Computed values

hexagonal Al3 Fe1 Hf2 (P63/mmc) / DFT (r2SCAN) / states at the Fermi level 0.55 per eV per atom
tetragonal Mo1 O4 Rh1 (I41md) / r2SCAN+U shifted to the HSE06 gap / refractive index at 589 nm (across c) 3.82 / refractive index at 589 nm (along c) 4.40
tetragonal Fe1 Ga1 Mg1 (P4/nmm) / DFT (r2SCAN) / states at the Fermi level 0.59 per eV per atom
hexagonal Br2 H1 La1 (P63/mmc) / r2SCAN+rVV10 / distance to the next valence band 0.00 eV
Cm3CoAl3Ge2 (P-62m) / DFT (r2SCAN) / unscreened plasma energy of free electrons 2.35 eV / least unscreened plasma energy over polarisations 2.13 eV / lowest plasmon 15.08 eV / sunlight absorbed by an opaque piece 49 % / daylight through a 10 nm film 19 % / width of hyperbolic range 0.00 eV
tetragonal Er2 In1 Ni2 (P4/mbm) / DFT (r2SCAN) / interband ε2 (0.5 eV) 76 / interband ε2 (0.75 eV) 60 / interband ε2 (1 eV) 34 / interband ε2 (1.25 eV) 32 / interband ε2 (1.5 eV) 24 / interband ε2 (2 eV) 18
CrRh4CuIn2 (P4/mmm) / DFT (r2SCAN) / resistivity times mean free path along worst axis 22.7 ×10⁻¹⁶ Ω m²
rhombohedral Au4 Mg2 Sc1 Y1 (R-3m) / DFT (r2SCAN) / resistivity times mean free path along worst axis 12.9 ×10⁻¹⁶ Ω m²